Computed values

One Ne atom in amorphous-phase LaAlO3 (at one cell's bottleneck, in a ring of 2 Al, 2 La and 4 O atoms, centred 1.15 Å from the nearest atom of the undisturbed glass, closest contact Ne to O 2.33 Å, at the transition state) was studied in r2SCAN+rVV10 (remark: a learned potential made the glass; bonds of the glass change; the top is approximate, as no saddle converged), where its atoms-in-molecules (AIM) charge on neon equals -0.07 e, its maximum host-atom displacement equals 1.22 Å and its E_strain (glass) equals 0.83 eV.